Calculated properties

Crystal; Space group; System; Theory; Remark; Result
MoSi2; I4/mmm; Nb on Mo's site; RPBE; not checked against measurements; "formation energy relative to the most stable Nb site in the extreme Mo-rich limit, where a native defect has zero formation energy 1.11 eV; formation energy relative to the most stable Nb site in the extreme Si-rich limit, where a native defect has zero formation energy 0.00 eV; E_f − E_f,min for Nb sites at mid-range chemical potentials 0.00 eV"
cubic RuAl (ruthenium aluminide); Pm-3m; Nb_Ru; RPBE; not checked against measurements; "formation energy relative to the most stable Nb site in the extreme Ru-rich limit, where a native defect has zero formation energy 2.77 eV; formation energy relative to the most stable Nb site in the extreme Al-rich limit, where a native defect has zero formation energy 0.69 eV; E_f − E_f,min for Nb sites at mid-range chemical potentials 1.73 eV"